[rev-vdW-DF2] LuIn8As9 in Cm, monoclinic, dopants on nearby sites (remark: doubtful: it includes the strain energy of another functional's geometry): interaction energy of the pair (negative for attraction) = -0.032 eV
[r2SCAN+SOC] Ir4ZnSn7 in Fd-3m, cubic, dopants far apart (remark: doubtful: it includes the strain energy of another functional's geometry): interaction energy of the pair (negative for attraction) = -0.016 eV
[OFR2] Y12Pb2As7Sb7 in P-1, close pair (remark: doubtful: it includes the strain energy of another functional's geometry): interaction energy of the pair (negative for attraction) = -0.059 eV
[r2SCAN+rVV10] Mg6FePd5In2 in C2/m, monoclinic, dopants far apart (remark: doubtful: it includes the strain energy of another functional's geometry): interaction energy of the pair (negative for attraction) = -0.006 eV
[DFT (PBEsol)] BeSe8 in P1, far pair (remark: doubtful: it includes the strain energy of another functional's geometry): interaction energy of the pair (negative for attraction) = -0.625 eV
[r2SCAN meta-GGA] Ga19Pb2N9P12 in P1, triclinic, dopants on nearby sites (remark: doubtful: the cells may differ in a second way, such as a distortion that only some of them made, so their differences needn't come from the stated change): interaction energy of the pair (negative for attraction) = -3.155 eV
[DFT-LDA] Ta9VMo6 in Cm, monoclinic, dopants on nearby sites (remark: doubtful: it includes the strain energy of another functional's geometry): interaction energy of the pair (negative for attraction) = -0.060 eV
[r2SCAN+D3(BJ)-ATM] CdGa6N2P5 in Imm2, close pair (remark: doubtful: it includes the strain energy of another functional's geometry): interaction energy of the pair (negative for attraction) = -0.602 eV
[MACE-MPA-0+D3(BJ) (machine-learned potential)] Cd4AlZn7S12 in P3m1, middle pair: interaction energy of the pair (negative for attraction) = 0.408 eV
[HISS] Be6Nb8V in Pm, monoclinic, dopants far apart (remark: doubtful: it includes the strain energy of another functional's geometry): interaction energy of the pair (negative for attraction) = 0.349 eV
[PET-OMat-S (machine-learned potential)] W4SiSe7 in Cm, monoclinic, dopants far apart (remark: doubtful: it includes the strain energy of another functional's geometry): interaction energy of the pair (negative for attraction) = -0.127 eV
[HSE06 hybrid DFT] Zn4Ge4SiAs7 in P1, triclinic, pair in the middle configuration (remark: doubtful: it includes the strain energy of another functional's geometry): interaction energy of the pair (negative for attraction) = -0.040 eV
[MACE-MPA-0 (machine-learned potential)] NaSc7C6 in P1, triclinic, pair in the middle configuration: interaction energy of the pair (negative for attraction) = 0.033 eV
[MS1] Mg7PdC4 in Immm, orthorhombic, dopants on nearby sites: interaction energy of the pair (negative for attraction) = -0.448 eV
[r2SCAN+rVV10+SOC] Cd3Zn13Au2Se12Te6 in P1, triclinic, dopants on nearby sites (remark: doubtful: it includes the strain energy of another functional's geometry): interaction energy of the pair (negative for attraction) = -0.782 eV
[DFT (PBEsol)] V7PbAl4C4 in Cm, monoclinic, dopants on nearby sites (remark: doubtful): interaction energy of the pair (negative for attraction) = -2.316 eV
[DFT-LDA] Tl5HgNb2S8 in C2, close pair (remark: doubtful: it includes the strain energy of another functional's geometry): interaction energy of the pair (negative for attraction) = -0.667 eV
[vdW-DF-cx] H4Mn2P2SO9 in P1, far pair (remark: not the ground state; doubtful: it includes the strain energy of another functional's geometry): interaction energy of the pair (negative for attraction) = 0.662 eV
[HISS+SOC] Ti2TaNbAl10Hg2 in Pmm2, orthorhombic, dopants far apart (remark: doubtful: it includes the strain energy of another functional's geometry): interaction energy of the pair (negative for attraction) = -0.916 eV
[TM] Al2Fe25 in R-3m, rhombohedral, dopants far apart (remark: doubtful: it includes the strain energy of another functional's geometry): interaction energy of the pair (negative for attraction) = 1.971 eV
[HSE06 hybrid DFT] Sr4Mg2In6Al7Cd in Amm2, middle pair (remark: doubtful: it includes the strain energy of another functional's geometry): interaction energy of the pair (negative for attraction) = 0.127 eV
[DFT-LDA] Ga4B4P5TeSb2 in P1, triclinic, dopants far apart (remark: doubtful: it includes the strain energy of another functional's geometry): interaction energy of the pair (negative for attraction) = 0.087 eV
[OFR2] Y2Pd6PS7 in R3, rhombohedral, dopants far apart (remark: doubtful: it includes the strain energy of another functional's geometry): interaction energy of the pair (negative for attraction) = 0.002 eV
[rVV10] Ga8BiSe7 in Aem2, far pair (remark: doubtful: the cell, or its vacuum, may be too small for this result): interaction energy of the pair (negative for attraction) = 0.013 eV
[HISS] Mg9AlPd4Cu2 in Cm, monoclinic, pair in the middle configuration (remark: doubtful: it includes the strain energy of another functional's geometry): interaction energy of the pair (negative for attraction) = 0.010 eV
[HSE06 hybrid DFT] La2Nb25C27 in Immm, close pair (remark: doubtful: it includes the strain energy of another functional's geometry): interaction energy of the pair (negative for attraction) = -0.826 eV
[HSE06 hybrid DFT] Pd7PtGe4Si4 in Fmm2, orthorhombic, pair in the middle configuration (remark: doubtful: it includes the strain energy of another functional's geometry): interaction energy of the pair (negative for attraction) = 0.014 eV
[DFT (PBEsol)] Ca5H5BrCl9 in P1, triclinic, dopants far apart: interaction energy of the pair (negative for attraction) = -0.002 eV
[PET-OMat-S (machine-learned potential)] ReSi5N8 in P1, triclinic, dopants on nearby sites: interaction energy of the pair (negative for attraction) = -1.557 eV
[PET-OMAD-S (machine-learned potential)] Zr2Pt4S6AsSe5 in P3m1, middle pair (remark: doubtful: it includes the strain energy of another functional's geometry): interaction energy of the pair (negative for attraction) = -0.045 eV
[PET-MAD-S 1.6 (machine-learned potential)] AlGe13C2 in Cm, close pair: interaction energy of the pair (negative for attraction) = 1.059 eV
[MACE-MPA-0 (machine-learned potential)] Pb8Sn4S9BrSe2 in Cm, monoclinic, dopants far apart (remark: doubtful: it includes the strain energy of another functional's geometry): interaction energy of the pair (negative for attraction) = 0.072 eV